{"compound": "Σ3 (111)[1-10] symmetric tilt grain boundary in fcc Cu", "system": "loading along the GB normal at 0 K, no Poisson relaxation, 12-site bicrystal cell, narrowest dimension 2.5 Å, GB separation 12 Å, cutoff 450 eV, strain from clean bicrystal length L_0, σ > 0 in tension", "method": "DFT-PBEsol", "normal stress (at 18% strain) [GPa]": 25.4, "normal stress (at 19.5% strain) [GPa]": 26.0}